pristine NiSi(010) in the Pnma setting, where b is the smallest lattice parameter, MoO2Cl2 adsorbed on a full inhibitor layer of aniline (bound by aniline → C6H6N* + H*; 2.7 per nm²), 1.13 nm² cell
functional: r²SCAN+rVV10
remark: the slab has a lower form
d_min(O_molecule–Ni_surface): 1.94 Å
d_min(Mo_molecule–Si_surface): 2.58 Å
d_min(O_molecule–Si_surface): 1.64 Å
height of the precursor's Mo relative to the undisturbed layer's topmost non-H atom: -2.4 Å
net charge of the adsorbed molecule by Bader charge analysis: -1.80 e